Formula & Case & Theory & Result \\
\hline
gaseous SiH2(NSi2H6) & name: (disilylamido)dihydridosilicon & ωB97X-D3(BJ) & distance from central Si to ligand H 1.493 Å; distance from central Si to ligand N 1.735 Å; H-Si-H angle (at the central atom) 110 degrees; smallest H-Si-N angle (at the central atom) 107 degrees; largest H-Si-N angle (at the central atom) 110 degrees \\
second transition state in the aqueous cleavage of the Si-H bond of Si(OSiH3)(SiH3)2-H (a cluster model of silicon's native oxide) by water & 3 further explicit waters, in pure water, associative path; at this point: Si-H breaks and H transfer & B3LYP-D4/C-PCM & Si(central)–H(leaving) bond length 1.818 Å; imaginary frequency magnitude 540 cm⁻¹ \\
transition state of the gas-phase ligand exchange SiH3N(CH3)2 + Al(C2H5)3 → SiH2(CH2CH3)(N(CH3)2) + AlH(C2H5)2 & singlet pathway & ωB97X-D3(BJ) & breaking Si–H bond length 1.64 Å; Si–H Mayer BO (bond being broken) 0.45; breaking Al–C bond length 2.08 Å; Al–C Mayer BO (bond being broken) 0.63; bond-forming Si···C distance 2.30 Å; BO_Mayer(Si–C) of the forming bond 0.45 \\
silylation channel of the gas-phase SiH2Cl2 + Si2Cl6 reaction leading to SiHCl2SiCl3 + SiHCl3 & - & ωB97X-D3(BJ) & d(Si-H) for the reacting bond of reactant 1 1.47 Å; Si-H Mayer BO (reacting bond, reactant 1) 0.94; Hirshfeld charge q_Si in reactant 1 0.35 e; r_Si–Si (reacting bond, reactant 2) 2.31 Å; Mayer bond order (MBO) of the second reactant's reacting Si–Si bond 0.90; second reactant's Hirshfeld charge on the reaction-site silicon atom 0.24 e \\